First-principles data

Task: estimate the DFT-r2SCAN result for FePtAl (space group P63/mmc, no. 194).
Answer: DOS near E_F (about ±0.2 eV) 0.548 states/eV per atom, electron spin polarization in an energy window around E_F -48.40 % and highest spin magnetic moment among all atomic sites 3.069 μ_B

Q: What does DFT-PBEsol give for Hf2BiAs (space group R-3m, no. 166)?
A: The DOS near E_F (about ±0.2 eV) is 0.418 states/eV per atom and the mean Fermi speed is 4.084 10⁵ m/s.

Q: What does rSCAN give for A15 Nb3Si (ε_biax = +1.2% in the (111) plane)?
A: The DOS near E_F (about ±0.2 eV) is 1.297 states/eV per atom.

Task: estimate the DFT-r2SCAN result for CaAg2Ge2 (space group I4/mmm, no. 139) (+4.5% (001) biaxial strain, out-of-plane dimension fixed).
Answer: DOS near E_F (about ±0.2 eV) 0.309 states/eV per atom, strain energy 34.74 meV/atom and mean biaxial stress (tension positive) 5.574 GPa

Task: estimate the AM05 result for Ru7Co (space group R-3m, no. 166).
Answer: DOS near E_F (about ±0.2 eV) 1.432 states/eV per atom, electron spin polarization in an energy window around E_F -10.53 % and highest spin magnetic moment among all atomic sites 1.284 μ_B

Q: What does DFT-PBEsol give for AuAg2S2 (space group C2/m, no. 12)?
A: The DOS near E_F (about ±0.2 eV) is 0.149 states/eV per atom.

Task: estimate the DFT-PBEsol result for UCoAl (space group P-62m) (+2.25% biaxial strain in the (0001) plane).
Answer: DOS near E_F (about ±0.2 eV) 1.491 states/eV per atom, electron spin polarization in an energy window around E_F 54.01 %, highest spin magnetic moment among all atomic sites 1.056 μ_B, strain energy 8.319 meV/atom and mean biaxial stress (tension positive) 3.344 GPa

Task: estimate the DFT-HSE06 result for Pd4Cu2InGa (space group I4/mmm, no. 139).
Answer: DOS near E_F (about ±0.2 eV) 0.196 states/eV per atom

Task: estimate the DFT-r2SCAN result for Ag4Cu3Al (space group I4/mmm, no. 139) (uniaxial [001] strain of +3.6%).
Answer: DOS near E_F (about ±0.2 eV) 0.274 states/eV per atom, strain energy 3.431 meV/atom and longitudinal stress in uniaxial tension (+) or compression (−) 1.980 GPa

Q: What does PBEsol+SOC give for Mn2GaAl (space group P4/mmm)?
A: The DOS near E_F (about ±0.2 eV) is 0.809 states/eV per atom, the highest spin magnetic moment among all atomic sites is 1.830 μ_B and the largest absolute orbital contribution to an atom's magnetic moment is 0.031 μ_B.

Q: What does DFT-r2SCAN give for MoNi3 (space group Pmmn, no. 59) (ε_biax = -2.4% in the (010) plane)?
A: The DOS near E_F (about ±0.2 eV) is 0.904 states/eV per atom, the strain energy is 20.18 meV/atom and the mean biaxial stress (tension positive) is -11.27 GPa.

Q: What does HSEsol give for CrMoC2 (space group P-6m2, no. 187)?
A: The DOS near E_F (about ±0.2 eV) is 0.205 states/eV per atom, the mean Fermi speed is 4.609 10⁵ m/s, the G_Hill is 276.8 GPa, the E_Hill is 676.4 GPa, the elastic modulus C11 is 694.0 GPa and the elastic modulus C12 is 245.1 GPa.

Q: What does DFT-r2SCAN give for La2YBiTe2 (space group Imm2, no. 44) (uniaxial [001] strain of -1.2%)?
A: The DOS near E_F (about ±0.2 eV) is 0.541 states/eV per atom, the strain energy is 0.828 meV/atom and the longitudinal stress in uniaxial tension (+) or compression (−) is -0.659 GPa.

Task: estimate the DFT-PBEsol result for Sc3Cu4 (space group I4/mmm, no. 139) (ε_biax = -1.6% in the (001) plane).
Answer: DOS near E_F (about ±0.2 eV) 0.746 states/eV per atom, electron spin polarization in an energy window around E_F 28.73 %, highest spin magnetic moment among all atomic sites 0.177 μ_B, strain energy 2.975 meV/atom and mean biaxial stress (tension positive) -1.960 GPa

Task: estimate the DFT-r2SCAN result for PtPdCuGa (space group P4mm, no. 99).
Answer: DOS near E_F (about ±0.2 eV) 0.264 states/eV per atom, mean Fermi speed 8.898 10⁵ m/s, G_Hill 54.32 GPa, E_Hill 148.5 GPa, elastic modulus C11 261.6 GPa and elastic modulus C12 133.7 GPa

Q: What does DFT-PBEsol give for TaMo8 (space group I4/mmm, no. 139) (under an applied pressure of 1.5 GPa) (remark: doubtful: the k-mesh, or the interpolation on it, may be too coarse)?
A: The DOS near E_F (about ±0.2 eV) is 0.553 states/eV per atom.

Task: estimate the DFT-PBEsol result for Mo2Pt3 (space group P3m1, no. 156) (under an applied pressure of 12 GPa).
Answer: DOS near E_F (about ±0.2 eV) 0.823 states/eV per atom

Task: estimate the DFT (LDA) result for 3R-niobium(IV) sulfide.
Answer: DOS near E_F (about ±0.2 eV) 0.880 states/eV per atom and mean Fermi speed 2.562 10⁵ m/s

Task: estimate the DFT-HSE06 result for Mo3Pt4Co (space group Cmm2).
Answer: DOS near E_F (about ±0.2 eV) 0.488 states/eV per atom, G_Hill 109.5 GPa, E_Hill 290.6 GPa, Poisson's ratio (Voigt–Reuss–Hill average) 0.327, longitudinal wave speed c_L in a polycrystal 5.155 km/s and transverse acoustic velocity v_T in polycrystalline form 2.614 km/s

Task: estimate the DFT (LDA) result for AgNi2Sn4 (space group R-3m, no. 166) (remark: doubtful).
Answer: DOS near E_F (about ±0.2 eV) 0.345 states/eV per atom

Q: What does DFT-PBEsol give for B2 ScAg (space group Pm-3m, no. 221)?
A: The DOS near E_F (about ±0.2 eV) is 0.859 states/eV per atom, the mean Fermi speed is 4.347 10⁵ m/s, the G_Hill is 30.71 GPa, the E_Hill is 82.93 GPa, the elastic modulus C11 is 112.9 GPa and the elastic modulus C12 is 81.83 GPa.

Task: estimate the r2SCAN+rVV10 result for Sc4ZrFe5 (space group P4/mmm, no. 123) (under an applied pressure of 4 GPa) (remark: doubtful).
Answer: DOS near E_F (about ±0.2 eV) 1.091 states/eV per atom, electron spin polarization in an energy window around E_F -53.19 % and highest spin magnetic moment among all atomic sites 2.477 μ_B

Q: What does rVV10 give for Pu2Fe (space group P-62m, no. 189) (remark: doubtful)?
A: The DOS near E_F (about ±0.2 eV) is 3.211 states/eV per atom, the electron spin polarization in an energy window around E_F is 70.34 % and the highest spin magnetic moment among all atomic sites is 4.804 μ_B.

Task: estimate the vdW-DF-cx result for Zr5In2Pb (space group I4/mmm, no. 139).
Answer: DOS near E_F (about ±0.2 eV) 0.899 states/eV per atom